Computed values

| Compound | Symmetry | Functional | Surface formation energy [J m⁻²] |
|---|---|---|---|
| (11-20) rhombohedral Zr2Fe3Co surface | R-3m | r2SCAN | 2.4 |